Simulation summary

| Compound | Space group | Case | Functional | Remark | Result |
|---|---|---|---|---|---|
| α-AlF3(01-12) with one extra AlF3 formula unit | - | ligand transfer F* + TiCl4 → Cl* + TiFCl3, which hands Cl to the added Al atom (originally bonded to 5 F; already with 2 Cl in place of as many F), 1.92 nm² slab cell | ωB97M-V//r²SCAN+rVV10 | not checked against measurements | initial-state adsorption energy E_ads (negative values indicate binding) -1.63 eV |
| non-crystalline In-Zn oxide of metal composition In:Zn = 1:2 | - | Zn atom (with a share of the trapped electrons; neighbours O at 2.03, 2.09 and 2.11 Å; nearest metal Zn at 2.42 Å; 4.84 Å from the defect) at an O vacancy holding one H (charge -1; as H on metal; the missing O was bonded to 3 In and 2 Zn; nearest metals In at 1.8 Å, Zn at 2.1 Å, In at 2.3 Å, In at 2.8 Å and Zn at 2.9 Å) | DFT-r2SCAN | such values missed their lab check; a learned potential made the glass; it may ionize in a larger cell; metals trap two of the electrons, and in HSE06 such forms are almost never as stable as charge +1 | ⁶⁷Zn NMR quadrupolar coupling parameter C_Q 16.2 MHz; quadrupolar asymmetry parameter η_Q 0.65 |
| zinc blende GaAs | - | Zn_Ga–V_As, charge 0, atom: Ga with 3 As at 2.50 to 2.62 Å and 1 Ga at 2.98 Å, 2.0 Å from the defect | r²SCAN ΔSCF | such values missed their lab check, which had only other elements; one k-point can split like atoms by about 0.3 eV | change in gallium 2p binding energy from its perfect-crystal value -0.17 eV; initial-state contribution to the Ga 2p core-level shift relative to the perfect crystal -0.04 eV; core-hole screening component of the gallium 2p XPS chemical shift vs. the defect-free crystal -0.13 eV |
| zinc-blende ZnSe | F-43m | Ge on Zn's site, charge +2, atom: Ge with 4 Se at 2.41 Å, part of the defect | DFT-r2SCAN | - | ground-state Bader charge of Ge 0.99 e |
| tetragonal SrTiO3 | I4/mcm | Au on Ti's site, charge -1 | DFT-r2SCAN | such values missed their lab check | oxygen 1s initial-state chemical shift in binding energy, referenced to the perfect lattice and averaged over the 2 atoms in the lower-valued of 2 distinct sets lying 2.0 Å from the centre of the defect 0.56 eV; oxygen 1s initial-state chemical shift in binding energy, referenced to the perfect lattice and averaged over the 2 atoms in the higher-valued of 2 distinct sets lying 2.0 Å from the centre of the defect 0.65 eV; ΔE_B(O 1s) relative to the perfect crystal (initial state, mean of 2 atoms 2.3 Å from the defect centre) -0.40 eV |
| gaseous VCl3(NHMe) | - | name: trichloro(methylamido)vanadium | binary-encounter-Bethe (BEB) theory on G0W0 levels//ωB97X-D3(BJ) | not checked against measurements | total cross section for ionization by electron impact at 10 eV 0.0224 Å²; total cross section for ionization by electron impact at 12 eV 0.361 Å²; total cross section for ionization by electron impact at 15 eV 2.77 Å²; total cross section for ionization by electron impact at 20 eV 7.25 Å²; total cross section for ionization by electron impact at 30 eV 13.3 Å²; total cross section for ionization by electron impact at 50 eV 18.2 Å² |
| non-crystalline Ga-Zn oxide of metal composition Ga:Zn = 1:1 | - | Zn atom (bonded to 4 O; 2.72 Å from the defect) at interstitial H (charge -1; as a hydroxyl; nearest metals Zn at 2.6 Å, Ga at 2.6 Å, Zn at 2.7 Å, Zn at 2.8 Å and Ga at 2.9 Å) | LAK on r²SCAN geometries | such values missed their lab check; a learned potential made the glass; metals trap two of the electrons; the sign means little, as η is near 1 | ⁶⁷Zn NMR quadrupolar coupling parameter C_Q 21.7 MHz |
| surface-bound Al(N(CH3)2)2Cl on NiAl(100) with aluminum termination | - | - | optB88-vdW//rev-vdW-DF2 | the same calculation in rev-vdW-DF2 missed its lab check | adsorbate binding energy (negative = attractive) -3.68 eV; ΔE_form, energy zero set by solid Al and CH4, NH3, HCl and H2 gases -1.81 eV |
| melt-quenched amorphous InGaZnO4 (quench rate 270 K/ps) | - | O atom (bonded to 2 Ga and 1 Zn; 3.80 Å from the defect) at interstitial H (charge +1; as a hydroxyl; nearest metals Zn at 2.3 Å, Zn at 2.5 Å, Ga at 2.7 Å, Ga at 3.0 Å and In at 3.0 Å) | DFT-r2SCAN | such values missed their lab check; a learned potential made the glass | ¹⁷O quadrupole coupling constant (C_Q) 5.95 MHz; quadrupolar asymmetry parameter η_Q 0.37 |
| baddeleyite-type HfO2 | - | Ti_Hf–N_i, charge +2, spin 1/2, about C1 symmetry, nucleus: O with 1 N at 1.35 Å, 1 Ti at 2.18 Å and 2 Hf at 2.30 to 2.43 Å, 1.35 Å from the atom with the most spin | DD-PBE0 on HSE06 geometries | - | Fermi contact hyperfine coupling a_iso of ¹⁷O -15.4 MHz; ¹⁷O dipolar hyperfine coupling T (A∥ = a_iso + 2T) -25.7 MHz; e²qQ/h for ¹⁷O -11.1 MHz; net spin within the atom's Voronoi cell 0.136 electrons |
| Co | #194 | one-dimensional strain normal to (10-10), laterally clamped | DFT-PBEsol | - | initial uniaxial-strain modulus 417 GPa |
| the gas-phase dissociation Zr(NH2)(NMe2)2⁺ → Zr(NH2)(NMe2) + NMe2⁺ (rearranged) | - | - | ωB97M-V//ωB97X-D3(BJ) | not checked against measurements; a ground state's spin is unsure; spin-contaminated | fragmentation energy at 0 K 4.35 eV |
| cubic GaP | - | Si_Ga–Te_P, charge 0, atom: Ga with 3 P at 2.33 to 2.35 Å and 1 Te at 2.61 Å, 2.6 Å from the defect | PBEsol ΔSCF on r²SCAN geometries | such values missed their lab check, which had only other elements; one k-point can split like atoms by about 0.3 eV | change in gallium 2p binding energy from its perfect-crystal value 0.09 eV |
| amorphous Ga-Zn oxide (Ga:Zn = 5:1) | - | O atom (bonded to 3 Ga and 1 Zn at 1.86 to 2.20 Å), defect-free, quenched sample 3 | r²SCAN with semicore states | such values missed their lab check; a learned potential made the glass | ¹⁷O quadrupole coupling constant (C_Q) 3.37 MHz |
| α-quartz GeO2 | #152 | Al_Ge–N_O, charge +1, spin 1/2, about C1 symmetry, nucleus: Al with 3 O at 1.68 to 1.89 Å and 1 N at 1.94 Å, part of the defect, 1.94 Å from the atom with the most spin | PBEsol on HSE06 geometries | - | e²qQ/h of ²⁷Al -18.0 MHz; net spin within the atom's Voronoi cell 0.001 electrons |
| hydrolytic cleavage of the hafnium–oxygen bond of the HfO2 model compound Hf(OH)3-OHf(OH)3 by H3O⁺ in aqueous acid | - | hydrolysis in 1 M etchant with 2 extra explicit solvent waters | r²SCAN-D4/SMD//B3LYP-D4 | this method missed its lab check; includes the metal's uptake of water; the metal may hold too few waters; forms with a further bridge, which can be much lower, were left out | ΔG_RC relative to isolated reactants (T = 25 °C) -102.3 kJ/mol; ΔG‡ (Hf–O cleavage, 25 °C, vs. separated reactants) -49.4 kJ/mol; Gibbs free energy of the product complex relative to the separated reactants at 25 °C -60.4 kJ/mol |